First-principles data

TiNiP in P63/mmc by r²SCAN => phonon resistivity ρph perpendicular to c at room temperature 64.87 uOhm cm, c-axis resistivity due to electron-phonon scattering at room temperature 52.82 uOhm cm, λ 0.683, average distance an electron travels between collisions at room temperature 2.481 nm
CaRhSiN in P4/nmm by r²SCAN => phonon resistivity ρph perpendicular to c at room temperature 29.44 uOhm cm, c-axis resistivity due to electron-phonon scattering at room temperature 456.4 uOhm cm, λ 0.265, average distance an electron travels between collisions at room temperature 15.38 nm
TiRu3 in P63/mmc by r²SCAN (remark: doubtful) => phonon resistivity ρph perpendicular to c at room temperature 80.58 uOhm cm, c-axis resistivity due to electron-phonon scattering at room temperature 44.10 uOhm cm, λ 1.503, average distance an electron travels between collisions at room temperature 1.356 nm
IrRu2 in I4/mmm, lattice fixed to that of IrPt2 by GGA-PBEsol => phonon resistivity ρph perpendicular to c at room temperature 13.85 uOhm cm, c-axis resistivity due to electron-phonon scattering at room temperature 16.11 uOhm cm, λ 0.839, average distance an electron travels between collisions at room temperature 3.702 nm